Calculated properties

We ran ωB97M-V/SMD//B3LYP-D4 on transition state 1 of the Si(OH)3-NHSiH3 + OH⁻ reaction in water (Si-N cleavage, silicon nitride cluster model) (no further explicit waters, etchant at 1 mol/L, associative path; at this point: Si-O forms) and found that its bond order (Wiberg) of the Si–N linkage to the departing fragment is 0.74, its IAO atomic charge at the Si centre is 1.86 e, its net atomic charge of the leaving N from IAO population analysis is -1.21 e and its forming-bond Si–O Wiberg index is 0.19.
We ran ωB97M-V/SMD//B3LYP-D4 on INT3 of H2F3⁻ attack on the Si-N bond of the Si₃N₄ cluster model Si(NHSiH3)F2-NHSiH3 in aqueous solution (3 further explicit waters, etchant at 1 mol/L, associative path; at this point: adduct) and found that its bond order (Wiberg) of the Si–N linkage to the departing fragment is 0.59, its IAO atomic charge at the Si centre is 1.92 e and its net atomic charge of the leaving N from IAO population analysis is -1.15 e.
When the third TS in the aqueous-phase acid hydrolysis of the Si-N bond of SiF3-N(SiH3)2 (a cluster model of silicon nitride) with H3O⁺ (4 further explicit waters, etchant at 1 mol/L, associative path; at this point: Si-N breaks) is calculated with ωB97M-V/SMD//B3LYP-D4, the bond order (Wiberg) of the Si–N linkage to the departing fragment is 0.15, the IAO atomic charge at the Si centre is 2.07 e and the net atomic charge of the leaving N from IAO population analysis is -1.15 e.
When the second transition state for Si–N bond breaking in SiCN wet etching by aqueous H3PO4 with H3O⁺ (cluster model Si(CH3)2(NH2)-NHSiH3) (3 further explicit waters, etchant at 1 mol/L, its parts already together, associative path; at this point: H transfer) is calculated with ωB97M-V/SMD//B3LYP-D4, the bond order (Wiberg) of the Si–N linkage to the departing fragment is 0.69, the IAO atomic charge at the Si centre is 1.57 e and the net atomic charge of the leaving N from IAO population analysis is -1.08 e.
When the first transition state for Si-N bond cleavage in the silicon nitride cluster model Si(OH)3-NHSiH3 by HF in water (2 further explicit waters, etchant at 1 mol/L, associative path; at this point: Si-F forms) is calculated with ωB97M-V/SMD//B3LYP-D4, the bond order (Wiberg) of the Si–N linkage to the departing fragment is 0.53, the IAO atomic charge at the Si centre is 1.90 e, the net atomic charge of the leaving N from IAO population analysis is -0.94 e and the forming-bond Si–F Wiberg index is 0.12.
When the first transition state in the aqueous cleavage of the Si-N bond of Si(NH2)(OH)2-NHSiH3 (a cluster model of silicon nitride) by water (helped by NH3) (3 further explicit waters, etchant at 1 mol/L, associative path; at this point: Si-O forms and H transfer) is calculated with ωB97M-V/SMD//B3LYP-D4, the bond order (Wiberg) of the Si–N linkage to the departing fragment is 0.77, the IAO atomic charge at the Si centre is 1.80 e, the net atomic charge of the leaving N from IAO population analysis is -1.19 e and the forming-bond Si–O Wiberg index is 0.20.
We ran ωB97M-V/SMD//B3LYP-D4 on the third transition state in the aqueous cleavage of the Si-N bond of SiF3-NHCH3 (a cluster model of SiCN) by acid hydrolysis with H3O⁺ (3 further explicit waters, etchant at 1 mol/L, associative path; at this point: Si-N breaks and H transfer) and found that its bond order (Wiberg) of the Si–N linkage to the departing fragment is 0.08, its IAO atomic charge at the Si centre is 2.11 e and its net atomic charge of the leaving N from IAO population analysis is -0.69 e.
We ran ωB97M-V/SMD//B3LYP-D4 on the intermediate in the aqueous cleavage of the Si-N bond of Si(OH)3-N(CH3)SiH3 (a cluster model of SiCN) by HF2⁻ (3 further explicit waters, etchant at 1 mol/L, associative path; at this point: adduct) and found that its bond order (Wiberg) of the Si–N linkage to the departing fragment is 0.40, its IAO atomic charge at the Si centre is 1.89 e, its net atomic charge of the leaving N from IAO population analysis is -0.80 e and its Wiberg bond index (WBI) for the new Si-F bond is 0.51.